Computed values

Compound & Symmetry & Theory & Remark & E_f [eV/atom] \\
\hline
Zr₃SiP & No. 63 & HSE06 hybrid DFT & - & -1.08 \\
RhCuZn₄ & No. 12 & PET-OMAD-S (machine-learned potential) & - & -0.24 \\
HfVPtS₆ & No. 8 & r2SCAN+rVV10 & - & -1.11 \\
ordered Mg₀.₂Hg₀.₈Se₀.₂Te₀.₈ & No. 160 & r2SCAN meta-GGA & - & -0.36 \\
Al₆AsP₅ & No. 8 & r2SCAN meta-GGA & - & -0.73 \\
Pb₄HgSe₅ & No. 166 & HSE06 hybrid DFT & - & -0.50 \\
TaW2C & Cmmm & DFT-LDA & doubtful: it includes the strain energy of another functional's geometry & -0.09 \\
YPd2Ge2 & P4/nmm & SOGGA11 & - & -0.94 \\
CdPbSeTe & No. 129 & DFT (PBEsol) & - & -0.34 \\
Sr2Pb3O8 & C2/m & DFT (PBEsol) & - & -1.65 \\
Bi3In3ZrTe8 & R-3m & r2SCAN meta-GGA & - & -0.43 \\
TiBi2Sb & Cmc21 & DFT (PBEsol) & - & -0.15 \\
Ni₅Li₂Sn & No. 139 & HSE06 hybrid DFT & - & 0.01 \\
Ba₂Pt₂Pd₂P₃ & No. 119 & AM05 & doubtful: it includes the strain energy of another functional's geometry & -0.89 \\
ZrVI₆ & No. 162 & DFT-LDA & doubtful: it includes the strain energy of another functional's geometry & -1.10 \\
PtPdGeSi & Pm & r2SCAN meta-GGA & - & -0.53 \\